crystal	symmetry	system	method	ionisation energy [eV]
RbBH<sub>4</sub>	-	thin film exposing the (001) face, ~10 Å thick, indexed on the ordered crystal's axes, outermost H replaced by F	revPBE	6.2
Li<sub>2</sub>PtF<sub>6</sub>(001) slab	P4<sub>2</sub>/mnm	thickness t = 18.3 Å	HSE06@PBE	8.5
akimotoite (MgSiO<sub>3</sub>)	-	(0001) surface, thickness t = 18.3 Å	PBEsol	5.2
ScInN2	P4/mmm	(110) surface, 9.1 Å film	revPBE	3.7